Simulation summary

MFM capacitor at V = 0 (film: Pca21 ZrO$_2$ (001), both electrodes: Mo (110)), 8 cation planes thick, bcc Mo strained to fit the film, abrupt single-domain model, polarization counted from cubic fluorite, with 1/2 O added and 1/2 H added for each outermost cation at its top interface, polarized away from the top interface by RPBE on r2SCAN+rVV10 geometries (remark: not checked against measurements; includes any change in the interface's reconstruction) -> ΔE (stoichiometric to hydroxylated interface, O$_2$ and H$_2$ references, 0 K, uncorrected) -3.64 eV per OH added